Neutral zirconium on the niobium site (site 1 of 2) in N$_{4}$Nb$_{3}$Zr in P-6m2 (32-atom simulation cell, with respect to the elemental phases) was studied in DFT-PBEsol, where its formation enthalpy equals -1.02 eV.

KInSbH in R3m was studied in DFT-PBEsol (remark: without LO-TO splitting), where its highest optical phonon frequency at Γ equals 1382 1/cm.

Ti4Ta3NbC8 in P-1 was studied in DFT-r2SCAN, where its lattice constant a equals 3.116 Å, its lattice parameter b equals 5.396 Å and its lattice constant c equals 10.30 Å.

A film, in (001) orientation, of Au$_{2}$Ni (about 13 Å thick, with palladium in place of the outermost gold) was studied in DFT-r2SCAN, where its DOS within ~0.2 eV of E$_{F}$ equals 0.634 states/eV per atom, its spin polarisation in the vicinity of the Fermi level equals -54.90 % and its largest local spin magnetic moment μ$_{spin}$ equals 0.901 Bohr magnetons.

Within DFT-HSE06, a film, in (110) orientation, of AgAu$_{8}$ (approximately 12 Å thick, {100} in cubic notation, with platinum replacing the outermost gold) is found to have a DOS within ~0.2 eV of E$_{F}$ of 0.363 states/eV per atom.

Within DFT-HSE06, PbMn2O6 in P-31m (remark: not the ground state) is found to have a largest local spin magnetic moment μ$_{spin}$ of 2.688 Bohr magnetons.

A neutral nitrogen interstitial in La$_{3}$ScSn$_{12}$ in P4/mmm (32-atom simulation cell, with respect to the elemental phases) was studied in DFT (LDA) (remark: doubtful: it includes the strain energy of another functional's geometry), where its formation enthalpy equals -0.44 eV.

Within DFT-PBEsol, a neutral tungsten vacancy defect (next to 8 W) in ordered W$_{0.75}$Mo$_{0.25}$ in Fm-3m (Mo-rich limit, 32-atom supercell) (remark: doubtful) is found to have a formation enthalpy of 3.31 eV.

MnSeO4 in Pnma was studied in DFT-r2SCAN (remark: not the ground state), where its largest local spin magnetic moment μ$_{spin}$ equals 4.335 Bohr magnetons. Experimentally, it has an ordered moment of 4.95 μB (β, ZnSO4 type, for Mn, 5 K, neutron diffraction).

The (100) surface of Ag4Zn3 in I4/mmm (4.6 Å film) was studied in PET-MAD-S 1.6 (machine-learned potential), where its surface formation energy equals 1.10 J m-2.

Ba$_{2}$MnOS$_{5}$Sr in I4mm was studied in DFT-PBEsol, where its DOS within ~0.4 eV of E$_{F}$ equals 0.655 states/eV per atom and its spin polarisation in the vicinity of the Fermi level equals 29.65 %.

Pt$_{7}$S$_{8}$Sb in C2 (short dopant–dopant distance) was studied in DFT-r2SCAN (remark: doubtful), where its E$_{int}$ of the pair (< 0 for attraction) equals -1.221 eV.